Calculated properties

gas-phase reaction [Sr(OiPr)2]2 → 2 Sr(OiPr)2 | PBE0-D3(BJ) (remark: not checked against measurements) | ΔH_298K of dissociation 249.1 kJ/mol | reaction entropy ΔSr (298 K, 1 bar) 233 J/(mol K)
a-InGaZnO (In:Ga:Zn = 2:2:1), In atom (neighbours O at 2.12, 2.14, 2.22, 2.23, 2.24 and 2.29 Å; nearest metal Ga at 3.03 Å; 3.29 Å from the defect) at interstitial H (charge +1; as a hydroxyl; nearest metals Ga at 2.4 Å, In at 2.5 Å, Ga at 2.7 Å, Ga at 2.8 Å and In at 3.2 Å) | LAK on r2SCAN geometries (remark: such values missed their lab check, which had only other elements; a learned potential made the glass; the sign means little, as η is near 1) | ¹¹⁵In nuclear quadrupole coupling constant (C_Q) 118 MHz | quadrupolar asymmetry 0.90